When Pb2Sn2SSe3 (space group Pmm2) (+1.5% uniaxial strain along [010], other dimensions held) is calculated with DFT (r2SCAN), the lowest zone-center optical phonon frequency (negative if imaginary) is -115.4 cm⁻¹. We ran SevenNet-l3i5 (machine-learned potential) on TaCu$_3$ (space group Pm$\bar{3}$m) (in the unit cell of TaCo$_3$) and found that its lowest zone-center optical phonon frequency (negative if imaginary) is 140.5 cm⁻¹. When Sc$_2$O$_2$S (space group P6$_3$/mmc) is calculated with DFT-PBEsol, the lowest zone-center optical phonon frequency (negative if imaginary) is 100.3 cm⁻¹, the lattice thermal conductivity (κ$_{xx}$ + κ$_{yy}$ + κ$_{zz}$)/3 at 300 K is 15.71 W/(m K), the κ$_L$ perpendicular to c at 300 K is 17.66 W/(m K), the lattice thermal conductivity κ$_L$ along c at 300 K is 11.81 W/(m K) and the κ$_l$,avg (300 K, no isotope scattering) is 15.89 W/(m K). When Au$_2$Ag$_3$ (space group I4/mmm) (at a pressure of 3 GPa) is calculated with hybrid DFT (HSE06), the lowest zone-center optical phonon frequency (negative if imaginary) is 76.94 cm⁻¹. When CdHg$_3$ZnS$_5$ (space group R3m) (at a pressure of 1.5 GPa) is calculated with PET-OMat-S (machine-learned potential), the lowest zone-center optical phonon frequency (negative if imaginary) is 20.60 cm⁻¹. When Cu2ZnI4 (space group I-42m) is calculated with DFT (r2SCAN), the lowest zone-center optical phonon frequency (negative if imaginary) is 50.88 cm⁻¹, the direction-averaged optical dielectric constant is 5.010, the long-wavelength index of refraction (isotropic average) is 2.238 and the linear birefringence (e-ray index minus o-ray index) is 0.016. We ran HSE12 on ordered Sn$_{0.375}$Si$_{0.625}$ (space group I$\bar{4}$2m) and found that its lowest zone-center optical phonon frequency (negative if imaginary) is 84.75 cm⁻¹. We ran DFT-PBEsol on CuBS2 (space group I-42d) (-0.5% uniaxial strain along [110]) and found that its lowest zone-center optical phonon frequency (negative if imaginary) is 103.5 cm⁻¹, its direction-averaged optical dielectric constant is 8.679 and its long-wavelength index of refraction (isotropic average) is 2.946. When Ni$_2$Cu$_3$Al$_3$ (space group P$\bar{6}$2m) is calculated with DFT-PBEsol, the lowest zone-center optical phonon frequency (negative if imaginary) is 85.42 cm⁻¹, the ρ$_{ph}$(300 K) in the ab plane is 7.723 uOhm cm, the phonon-limited resistivity along the c axis at 300 K is 7.598 uOhm cm, the electron-phonon coupling strength λ is 0.216 and the electron MFP at 300 K is 16.68 nm. We ran SOGGA on Ca$_2$AuBi (space group Fm$\bar{3}$m) (ε$_{biax}$ = -0.75% in the (001) plane) and found that its lowest zone-center optical phonon frequency (negative if imaginary) is 37.59 cm⁻¹. We ran DFT-PBEsol on MgLi$_2$SiTe$_4$ (space group I$\bar{4}$2m) (-1% uniaxial strain parallel to [100]) and found that its lowest zone-center optical phonon frequency (negative if imaginary) is 41.39 cm⁻¹, its direction-averaged optical dielectric constant is 6.502 and its long-wavelength index of refraction (isotropic average) is 2.550. We ran rVV10 on MnSeF (space group P3m1) ([11$\bar{2}$0], [1$\bar{1}$00] shear strain component = +2.25%) and found that its lowest zone-center optical phonon frequency (negative if imaginary) is 122.3 cm⁻¹.